Task: estimate the ωB97M-V//ωB97X-D3(BJ) result for gaseous ZnMe(nPr) (name: methyl(propyl)zinc).
Answer: vertical ionization energy 8.96 eV

Task: estimate the r2SCAN+rVV10 result for the band of the antisymmetric N-H stretch of weakly hydrogen-bonded NH2 bonded to Al (4 modes per cell) at the reacting site after the step N-H* + MoO2Cl2 → N-MoO2Cl* + HCl on AlN(10-10) surface with each top-layer Al capped by one NH$_{2}$ and each top-layer N by one H (supercell cross-section 0.9 nm²) (remark: the product may have lower forms).
Answer: mean length of the stretching bonds 1.015 Å, Cartesian force constant between the bond's two atoms (along the bond) 40.8 eV/Å² and hydrogen-bond length from H to N or O 2.31 Å

Q: What does HSE06 + Boltzmann transport with a constant relaxation time give for Ga$_{2}$LiPd [Fm-3m] (structure optimized with r2SCAN) (remark: the same calculation in r2SCAN missed its lab check on Hall coefficients for a constant mean free path)?
A: The ordinary weak-field Hall coefficient at 295 K (negative if electron-like) is 1.29 ×10⁻¹⁰ m³/C.

Task: estimate the PBEsol on r2SCAN geometries result for interstitial Mo in amorphous HfAl$_{2}$O$_{5}$ (averaged over the lowest-energy site in each cell) (remark: not checked against measurements; a learned potential made the glass; this method may prefer other sites).
Answer: transition level above valence band (+2/0) 2.66 eV

Q: What does rev-vdW-DF2 give for cyclo[CH2CH2CH2CHCH] adsorbed on Si/Ti-terminated C54-TiSi2(131) (axes a < b < c) (remark: this method missed its lab check on binding energies)?
A: The harmonic free energy of adsorption at 10 Pa (200 °C) is 0.11 eV, the harmonic free energy of adsorption at 10 Pa (300 °C) is 0.40 eV and the harmonic free energy of adsorption at 10 Pa (400 °C) is 0.68 eV.

Task: estimate the RPBE//rev-vdW-DF2 result for CH$_{3}$NCH$_{2}$* + O* → CH$_{3}$NCH* + OH* on Cu(111) (remark: a lower minimum lies just before the saddle).
Answer: activation barrier from the separately adsorbed reactants 0.91 eV

Q: What does DD-r2SCAN give for a substitutional Ge impurity at the Zr site in monoclinic O$_{2}$Zr (spin magnetic moments of 1 and 0 μB in charge states +1 and 0, respectively) (remark: the host also self-traps holes; from an extrapolated curve; such barriers missed their lab check, and real ones can be far lower)?
A: The classical capture barrier from the configuration-coordinate curves (hole capture at charge 0) is 0.00 eV and the Marcus capture barrier (hole capture at charge 0) is 0.01 eV.

Task: estimate the DFT (r2SCAN) result for an O atom (of a hydroxyl; neighbours Ga at 1.89 Å (which has 4 O), Ga at 2.00 Å (5 O); H at 0.967 Å; 0.97 Å from the defect) at interstitial H (charge +1; as a hydroxyl; nearest metals Ga at 2.5 Å, Ga at 2.5 Å, Ga at 2.7 Å, Ga at 2.8 Å and Ga at 3.1 Å) in amorphous indium gallium oxide with an atomic In:Ga ratio of 1:5 (remark: such values missed their lab check; a learned potential made the glass; the sign means little, as η is near 1).
Answer: quadrupole coupling C_Q of ¹⁷O 7.30 MHz and field-gradient asymmetry η 0.96

Task: estimate the RPBE//rev-vdW-DF2 result for the reaction Al(acac)(CH3)2* → Al(acac)(CH3)* + CH3* on Al-terminated RuAl(100) (acac: acetylacetonate) (remark: this method puts whole depositions too far uphill).
Answer: reaction energy (each species adsorbed separately) -0.16 eV

Q: What does ωB97X-D3(BJ) give for the gas-phase protolysis MoO2Cl2 + (CH3)3CNH2 → MoO2((CH3)3CNH)Cl + HCl?
A: The Mo-N distance (new bond in the first product) is 1.90 Å, the Mo-N Mayer bond order (new bond in the first product) is 1.08, the Hirshfeld charge on the Mo in the first product is 0.88 e, the H-Cl distance (new bond in the second product) is 1.28 Å and the H-Cl Mayer bond order (new bond in the second product) is 0.99.

Q: What does HSE06 on r2SCAN+rVV10 geometries give for Y,Ge-codoped polar orthorhombic (Pca2_1) HfO$_{2}$ with Y on 12.5% and Ge on 6.25% of the cation sites and compensating vacancies on 3.12% of the O sites (σ = 0, Hf$_{26}$Y$_{4}$Ge$_{2}$O$_{62}$ SQS (one configuration), homogeneous P reversal through P4_2/nmc) (remark: not checked against measurements; the tetragonal structure is distorted; the reversed state isn't stable)?
A: The barrier to reach the tetragonal phase is 23.4 meV per formula unit.

Q: What does r2SCAN+rVV10 give for the band of the Mo-N stretch of N bonded to Mo and Si (mixed with the Si-N stretch of N bonded to Mo and Si; one mode per cell) at the reacting site after the step N-MoCl4* + NH3 → N-MoCl3(NH2)* + HCl (earlier: MoCl5 binds at N-H and loses Cl as HCl; one surface proton had also moved) on β-Si$_{3}$N$_{4}$(0001) functionalized with NH$_{2}$ at 6.0/nm² and NH at 6.0/nm² (supercell cross-section 1.5 nm²) (remark: the product may have lower forms)?
A: The mean length of the stretching bonds is 1.750 Å, the Cartesian force constant between the bond's two atoms (along the bond) is 36.7 eV/Å² and the share of the named motion in the band is 52 %.

Q: What does r2SCAN-D4//ωB97X-D3(BJ) give for SnBrI$_{3}$ → SnBrI$_{2}$ + I (gas phase) (remark: not checked against measurements)?
A: The bond dissociation energy at 0 K is 2.19 eV.

Q: What does HSE06 on r2SCAN geometries give for Zn-site-doped ZnO (P63mc, [B]/([B]+[Zn]) = 2.78%, N_B = 1.2×10²¹ cm⁻³) (periodic array of neutral dopants, at the undoped r2SCAN lattice, no spin-orbit coupling) (remark: not checked against measurements)?
A: The Fermi level above the conduction band edge (undoped host with as many electrons in jellium) is 1.214 eV.

Task: estimate the ωB97X-D3(BJ) result for gaseous YFCl2⁺ (doublet, cation of: dichlorofluoroyttrium).
Answer: Y-F distance 1.915 Å, Y-Cl distance (center to ligand) 2.505 Å, Cl-Y-Cl angle 64 degrees and Cl-Y-F angle 116 degrees

Q: What does DD-RSH-CAM give for a substitutional F impurity at the O site in sinoite (N$_{2}$OSi$_{2}$)?
A: The distance from the F atom to its nearest neighbour, Si (charge +1) is 1.77 Å, the displacement of the F atom from the lattice site (charge +1) is 0.05 Å, the distance from the F atom to its nearest neighbour, Si (charge -1) is 1.71 Å and the displacement of the F atom from the lattice site (charge -1) is 1.61 Å.